First-principles data

Formula  Symmetry  System  Theory  Remark  Result
hexagonal niobium disilicide  P6222  Mo solute, rich limits from the elemental reference phases or the onset of spontaneous vacancy formation, neglecting secondary compound phases  optB86b-vdW on r2SCAN geometries  not checked against measurements  equilibrium activation energy for diffusion by the interstitial mechanism, relative to its most stable site (Nb-rich limit) 4.93 eV; equilibrium activation energy for diffusion by the interstitial mechanism, relative to its most stable site (Si-rich limit) 6.53 eV
hexagonal molybdenum phosphide  P-6m2  V solute, rich limits from the elemental reference phases or the onset of spontaneous vacancy formation, neglecting secondary compound phases  r²SCAN  not checked against measurements  equilibrium activation energy for diffusion by the interstitial mechanism, relative to its most stable site (Mo-rich limit) 6.21 eV; equilibrium activation energy for diffusion by the interstitial mechanism, relative to its most stable site (P-rich limit) 7.62 eV
orthorhombic zirconium disilicide  Cmcm  Ge solute, rich limits from the elemental reference phases or the onset of spontaneous vacancy formation, neglecting secondary compound phases  r²SCAN  not checked against measurements  equilibrium activation energy for diffusion by the interstitial mechanism, relative to its most stable site (Zr-rich limit) 5.44 eV; equilibrium activation energy for diffusion by the interstitial mechanism, relative to its most stable site (Si-rich limit) 4.65 eV
HfN  Fm-3m  dissolved Sn, rich limits set by the pure elements or spontaneous vacancies, ignoring other compounds  PBEsol on r2SCAN geometries  not checked against measurements  equilibrium activation energy for diffusion by the interstitial mechanism, relative to its most stable site (Hf-rich limit) 10.32 eV; equilibrium activation energy for diffusion by the interstitial mechanism, relative to its most stable site (N-rich limit) 12.22 eV
cubic tungsten mononitride  Pm-3m  Cr solute, rich limits from the elemental reference phases or the onset of spontaneous vacancy formation, neglecting secondary compound phases  optB86b-vdW on r2SCAN geometries  not checked against measurements  equilibrium activation energy for diffusion by the interstitial mechanism, relative to its most stable site (W-rich limit) 5.73 eV; equilibrium activation energy for diffusion by the interstitial mechanism, relative to its most stable site (N-rich limit) 5.77 eV
cubic ruthenium monosilicide  Pm-3m  Na solute, rich limits from the elemental reference phases or the onset of spontaneous vacancy formation, neglecting secondary compound phases  r²SCAN  not checked against measurements  equilibrium activation energy for diffusion by the interstitial mechanism, relative to its most stable site (Ru-rich limit) 9.83 eV; equilibrium activation energy for diffusion by the interstitial mechanism, relative to its most stable site (Si-rich limit) 9.56 eV
trigonal diniobium nitride  P-31m  Ti solute, rich limits from the elemental reference phases or the onset of spontaneous vacancy formation, neglecting secondary compound phases  PBEsol on r2SCAN geometries  not checked against measurements  equilibrium activation energy for diffusion by the interstitial mechanism, relative to its most stable site (Nb-rich limit) 7.32 eV; equilibrium activation energy for diffusion by the interstitial mechanism, relative to its most stable site (N-rich limit) 8.93 eV
hexagonal titanium diboride  P6/mmm  Mg solute, rich limits from the elemental reference phases or the onset of spontaneous vacancy formation, neglecting secondary compound phases  optB86b-vdW on r2SCAN geometries  not checked against measurements; may not be converged with the cell's size; this route is in doubt  equilibrium activation energy for diffusion by the interstitial mechanism, relative to its most stable site (Ti-rich limit) 8.98 eV; equilibrium activation energy for diffusion by the interstitial mechanism, relative to its most stable site (B-rich limit) 12.27 eV
hexagonal tungsten carbide  P-6m2  Ge solute, rich limits from the elemental reference phases or the onset of spontaneous vacancy formation, neglecting secondary compound phases  PBEsol on r2SCAN geometries  not checked against measurements  equilibrium activation energy for diffusion by the interstitial mechanism, relative to its most stable site (W-rich limit) 6.03 eV; equilibrium activation energy for diffusion by the interstitial mechanism, relative to its most stable site (C-rich limit) 5.54 eV
Ti5Si3  P63/mcm  dissolved Be, rich limits set by the pure elements or spontaneous vacancies, ignoring other compounds  optB86b-vdW on r2SCAN geometries  not checked against measurements  equilibrium activation energy for diffusion by the interstitial mechanism, relative to its most stable site (Ti-rich limit) 2.13 eV; equilibrium activation energy for diffusion by the interstitial mechanism, relative to its most stable site (Si-rich limit) 1.53 eV
hexagonal palladium silicide  P-62m  Pt solute, rich limits from the elemental reference phases or the onset of spontaneous vacancy formation, neglecting secondary compound phases  r²SCAN  not checked against measurements; this route is in doubt  equilibrium activation energy for diffusion by the interstitial mechanism, relative to its most stable site (Pd-rich limit) 2.08 eV; equilibrium activation energy for diffusion by the interstitial mechanism, relative to its most stable site (Si-rich limit) 2.97 eV
hexagonal tantalum disilicide  P6222  Os solute, rich limits from the elemental reference phases or the onset of spontaneous vacancy formation, neglecting secondary compound phases  r²SCAN  not checked against measurements  equilibrium activation energy for diffusion by the interstitial mechanism, relative to its most stable site (Ta-rich limit) 4.28 eV; equilibrium activation energy for diffusion by the interstitial mechanism, relative to its most stable site (Si-rich limit) 5.65 eV
MoN  Pnma  dissolved In, rich limits set by the pure elements or spontaneous vacancies, ignoring other compounds  RPBE on r2SCAN geometries  not checked against measurements; the perfect host can distort, which makes this less sure; this route is in doubt  equilibrium activation energy for diffusion by the interstitial mechanism, relative to its most stable site (Mo-rich limit) 10.12 eV; equilibrium activation energy for diffusion by the interstitial mechanism, relative to its most stable site (N-rich limit) 10.56 eV
trigonal ditungsten carbide  P-31m  Ir solute, rich limits from the elemental reference phases or the onset of spontaneous vacancy formation, neglecting secondary compound phases  PBEsol on r2SCAN geometries  not checked against measurements  equilibrium activation energy for diffusion by the interstitial mechanism, relative to its most stable site (W-rich limit) 4.96 eV; equilibrium activation energy for diffusion by the interstitial mechanism, relative to its most stable site (C-rich limit) 5.06 eV
MoC  P-6m2  dissolved Cd, rich limits set by the pure elements or spontaneous vacancies, ignoring other compounds  optB86b-vdW on r2SCAN geometries  not checked against measurements  equilibrium activation energy for diffusion by the interstitial mechanism, relative to its most stable site (Mo-rich limit) 8.35 eV; equilibrium activation energy for diffusion by the interstitial mechanism, relative to its most stable site (C-rich limit) 8.80 eV
cubic hafnium carbide  Fm-3m  Ti solute, rich limits from the elemental reference phases or the onset of spontaneous vacancy formation, neglecting secondary compound phases  optB86b-vdW on r2SCAN geometries  not checked against measurements  equilibrium activation energy for diffusion by the interstitial mechanism, relative to its most stable site (Hf-rich limit) 8.99 eV; equilibrium activation energy for diffusion by the interstitial mechanism, relative to its most stable site (C-rich limit) 10.41 eV
trigonal tantalum hemicarbide  P-3m1  Mg solute, rich limits from the elemental reference phases or the onset of spontaneous vacancy formation, neglecting secondary compound phases  optB86b-vdW on r2SCAN geometries  not checked against measurements  equilibrium activation energy for diffusion by the interstitial mechanism, relative to its most stable site (Ta-rich limit) 7.66 eV; equilibrium activation energy for diffusion by the interstitial mechanism, relative to its most stable site (C-rich limit) 8.65 eV
orthorhombic titanium disilicide  Cmcm  Sb solute, rich limits from the elemental reference phases or the onset of spontaneous vacancy formation, neglecting secondary compound phases  optB86b-vdW on r2SCAN geometries  not checked against measurements  equilibrium activation energy for diffusion by the interstitial mechanism, relative to its most stable site (Ti-rich limit) 7.64 eV; equilibrium activation energy for diffusion by the interstitial mechanism, relative to its most stable site (Si-rich limit) 6.79 eV
hexagonal vanadium nitride  P-6m2  Pt solute, rich limits from the elemental reference phases or the onset of spontaneous vacancy formation, neglecting secondary compound phases  PBEsol on r2SCAN geometries  not checked against measurements  equilibrium activation energy for diffusion by the interstitial mechanism, relative to its most stable site (V-rich limit) 9.11 eV; equilibrium activation energy for diffusion by the interstitial mechanism, relative to its most stable site (N-rich limit) 11.86 eV
hexagonal tantalum nitride  P-62m  Sn solute, rich limits from the elemental reference phases or the onset of spontaneous vacancy formation, neglecting secondary compound phases  RPBE on r2SCAN geometries  not checked against measurements; may not be converged with the cell's size; this route is in doubt  equilibrium activation energy for diffusion by the interstitial mechanism, relative to its most stable site (Ta-rich limit) 10.37 eV; equilibrium activation energy for diffusion by the interstitial mechanism, relative to its most stable site (N-rich limit) 12.33 eV
trigonal ditantalum nitride  P-31m  In solute, rich limits from the elemental reference phases or the onset of spontaneous vacancy formation, neglecting secondary compound phases  PBEsol on r2SCAN geometries  not checked against measurements  equilibrium activation energy for diffusion by the interstitial mechanism, relative to its most stable site (Ta-rich limit) 7.22 eV; equilibrium activation energy for diffusion by the interstitial mechanism, relative to its most stable site (N-rich limit) 8.81 eV
cubic niobium carbide  Fm-3m  Rh solute, rich limits from the elemental reference phases or the onset of spontaneous vacancy formation, neglecting secondary compound phases  optB86b-vdW on r2SCAN geometries  not checked against measurements; this route is in doubt  equilibrium activation energy for diffusion by the interstitial mechanism, relative to its most stable site (Nb-rich limit) 6.33 eV; equilibrium activation energy for diffusion by the interstitial mechanism, relative to its most stable site (C-rich limit) 6.45 eV
trigonal divanadium nitride  P-31m  Pt solute, rich limits from the elemental reference phases or the onset of spontaneous vacancy formation, neglecting secondary compound phases  RPBE on r2SCAN geometries  not checked against measurements  equilibrium activation energy for diffusion by the interstitial mechanism, relative to its most stable site (V-rich limit) 4.12 eV; equilibrium activation energy for diffusion by the interstitial mechanism, relative to its most stable site (N-rich limit) 5.39 eV
orthorhombic titanium monosilicide  Pnma  Ag solute, rich limits from the elemental reference phases or the onset of spontaneous vacancy formation, neglecting secondary compound phases  r²SCAN  not checked against measurements  equilibrium activation energy for diffusion by the interstitial mechanism, relative to its most stable site (Ti-rich limit) 6.01 eV; equilibrium activation energy for diffusion by the interstitial mechanism, relative to its most stable site (Si-rich limit) 4.99 eV
hexagonal zirconium diboride  P6/mmm  Li solute, rich limits from the elemental reference phases or the onset of spontaneous vacancy formation, neglecting secondary compound phases  RPBE on r2SCAN geometries  not checked against measurements; may not be converged with the cell's size; this route is in doubt  equilibrium activation energy for diffusion by the interstitial mechanism, relative to its most stable site (Zr-rich limit) 3.88 eV; equilibrium activation energy for diffusion by the interstitial mechanism, relative to its most stable site (B-rich limit) 6.86 eV
Ni3Si  Pm-3m  dissolved Fe, rich limits set by the pure elements or spontaneous vacancies, ignoring other compounds  PBEsol on r2SCAN geometries  not checked against measurements  equilibrium activation energy for diffusion by the interstitial mechanism, relative to its most stable site (Ni-rich limit) 4.42 eV; equilibrium activation energy for diffusion by the interstitial mechanism, relative to its most stable site (Si-rich limit) 4.63 eV
tetragonal molybdenum disilicide  I4/mmm  V solute, rich limits from the elemental reference phases or the onset of spontaneous vacancy formation, neglecting secondary compound phases  optB86b-vdW on r2SCAN geometries  not checked against measurements; may not be converged with the cell's size; this route is in doubt  equilibrium activation energy for diffusion by the interstitial mechanism, relative to its most stable site (Mo-rich limit) 6.23 eV; equilibrium activation energy for diffusion by the interstitial mechanism, relative to its most stable site (Si-rich limit) 7.61 eV
TaC  Fm-3m  dissolved Cr, rich limits set by the pure elements or spontaneous vacancies, ignoring other compounds  PBEsol on r2SCAN geometries  not checked against measurements  equilibrium activation energy for diffusion by the interstitial mechanism, relative to its most stable site (Ta-rich limit) 7.36 eV; equilibrium activation energy for diffusion by the interstitial mechanism, relative to its most stable site (C-rich limit) 7.79 eV
hexagonal titanium  P63/mmc  Fe solute  RPBE on r2SCAN geometries  the same calculation in r2SCAN missed its lab check  equilibrium activation enthalpy of interstitial diffusion, with its most stable site as the zero of energy 0.87 eV
cubic niobium  Im-3m  Pd solute  r²SCAN  this method missed its lab check  equilibrium activation enthalpy of interstitial diffusion, with its most stable site as the zero of energy 3.44 eV